Simulation summary

With DFT-PBEsol, we obtain for BiIn4Sb3Sn4 (No. 215) (remark: doubtful) a near-Fermi-level density of states (DOS, window half-width ≈ 0.4 eV) of 0.485 states/eV per atom.
Calculations on AgSe (No. 12) with DFT-PBEsol yield a near-Fermi-level density of states (DOS, window half-width ≈ 0.4 eV) of 0.429 states/eV per atom.
With DFT-r2SCAN, we obtain for Ca6AgAuAl4 (I4/mmm) a near-Fermi-level density of states (DOS, window half-width ≈ 0.4 eV) of 0.509 states/eV per atom.
With vdW-DF3-opt2, we obtain for AlGaGe2Sr2Zn4 (No. 38) a near-Fermi-level density of states (DOS, window half-width ≈ 0.4 eV) of 0.244 states/eV per atom and a SrZn2GaGe–SrZn2AlGe mixing energy (I4mm endmembers as reference) of 1.600 meV per atom.
With DFT-PBEsol, we obtain for CrCo3 (Pm-3m) (remark: doubtful: the cells may be in different spin or electronic states, so their differences needn't come from the stated change) a near-Fermi-level density of states (DOS, window half-width ≈ 0.4 eV) of 1.260 states/eV per atom and a Γ-point frequency of the computational cell's topmost phonon branch of 314.9 1/cm.
With DFT (LDA), we obtain for CuRh2W (No. 69) a near-Fermi-level density of states (DOS, window half-width ≈ 0.4 eV) of 0.504 states/eV per atom.
With mBEEF, we obtain for Cd4SeSn2Te5 (No. 156) a near-Fermi-level density of states (DOS, window half-width ≈ 0.4 eV) of 0.178 states/eV per atom.
With vdW-DF2, we obtain for NbSnS4 (C2/m) a near-Fermi-level density of states (DOS, window half-width ≈ 0.4 eV) of 0.371 states/eV per atom.
Calculations on AsBi2Sb5Ti4 (No. 38) with DFT-r2SCAN yield a near-Fermi-level density of states (DOS, window half-width ≈ 0.4 eV) of 0.392 states/eV per atom, a Γ-point frequency of the computational cell's topmost phonon branch of 271.6 1/cm and a Ti2BiSb3–Ti2BiAs3 mixing energy (Fmm2 endmembers as reference) of 10.44 meV per atom.
With PBEsol+U, we obtain for BaY2O3 (C2/m) a near-Fermi-level density of states (DOS, window half-width ≈ 0.4 eV) of 0.356 states/eV per atom.
With DFT-PBEsol, we obtain for Fe2O7Sb2 (No. 12) (remark: not the ground state) a near-Fermi-level density of states (DOS, window half-width ≈ 0.4 eV) of 0.488 states/eV per atom, a degree of spin polarisation around EF of -87.00 % and a largest single-site spin moment (m_max) of 3.563 μ_B.
With DFT-PBEsol, we obtain for Ba2Sr3LaCa6 (I4mm) a near-Fermi-level density of states (DOS, window half-width ≈ 0.4 eV) of 1.482 states/eV per atom, a Hill-averaged shear modulus GH of 7.68 GPa, an E_Hill of 19.72 GPa, a Γ-point frequency of the computational cell's topmost phonon branch of 144.1 1/cm, a Poisson's ratio (Hill) of 0.283 and an isotropic aggregate VP of 3.011 km/s.
With rVV10, we obtain for Se3TeV2 (No. 164) a near-Fermi-level density of states (DOS, window half-width ≈ 0.4 eV) of 0.714 states/eV per atom, a degree of spin polarisation around EF of 25.48 %, a Hill-averaged shear modulus GH of 21.70 GPa, an E_Hill of 54.34 GPa, an elastic stiffness constant C11 of 97.15 GPa and an elastic stiffness constant C12 of 20.10 GPa.
Calculations on AgMg2PtSb2 (No. 115) with DFT-HSE06 yield a near-Fermi-level density of states (DOS, window half-width ≈ 0.4 eV) of 0.272 states/eV per atom.
Calculations on CaCdSi (No. 129) with DFT-PBEsol yield a near-Fermi-level density of states (DOS, window half-width ≈ 0.4 eV) of 0.267 states/eV per atom and a Γ-point frequency of the computational cell's topmost phonon branch of 264.2 1/cm.
Calculations on Co8NiRh (No. 83) with BLYP yield a near-Fermi-level density of states (DOS, window half-width ≈ 0.4 eV) of 1.270 states/eV per atom, a degree of spin polarisation around EF of -64.22 % and a largest single-site spin moment (m_max) of 1.731 μ_B.